At the r2SCAN+rVV10 level, the etch step (*O)2SiF(OH) + H2O(g) → (*O)SiF(OH)2 + *OH (H2O breaking the Si-O back bond) on hydroxylated α-quartz SiO2(0001) surface with a geminal silanol density of 9.7 OH/nm² (1.44 nm² cell) shows a Bader charge of the reacting Si atom at the transition state of 3.35 e and a Bader charge of the reacting H atom at the transition state of 0.65 e.
According to r2SCAN+rVV10, the etch step (*N)2(*NH)Si(NH2) + SF4(g) → (*N)2(*NH)SiF + SF3(NH2)(g) (SF4 replacing NH2) on beta-Si3N4 (0001) surface bearing 6.0 NH2 and 6.0 NH per nm² (1.50 nm² cell) has a Bader charge of the reacting Si atom at the transition state of 3.22 e, a Bader charge of the reacting N atom at the transition state of -1.40 e, a Bader charge of the reacting S atom at the transition state of 2.21 e and a Bader charge of the reacting F atom at the transition state of -0.78 e.
According to r2SCAN+rVV10, the reaction C2H5* → H* + C2H4(g) (β-hydride elimination; the group's β H atom goes to the Si atom that bore the alkyl) at two neighbouring top atoms (Si-C2H5 and Si-H) on otherwise H-saturated 4H-SiC(0001) (0.98 nm² cell) has a Bader charge of the reacting Si atom at the transition state of 2.78 e and a Bader charge of the reacting H atom at the transition state of -0.59 e.